Compound & Space group & Functional & Result \\
\hline
SrPt2Bi2 & P4/nmm & r²SCAN+rVV10 & color coordinate L* 78; CIE 1976 a* coordinate -1; CIELAB b* 15; C* 15 \\
CsPtUO₆ & Imma, #74 & r2SCAN & real part of the dielectric function at 633 nm 6.0; ε2 at 633 nm 0.55 \\
La₄Au₂O & Cmce, #64 & r2SCAN & volume per atom 27.2 Å3/atom \\
olivine-type CaYGaO₄ & - & r²SCAN shifted to the HSE06 gap & E_onset (direct absorption, α = 1/μm) 5.40 eV; calculated offset of the absorption onset above the band gap 0.02 eV; E_onset (direct absorption, α = 10/μm) 6.31 eV; α_direct at λ = 589 nm 0.00 per μm; η_max of an ideal 0.5 μm thick solar cell (direct transitions only) 0.0 % \\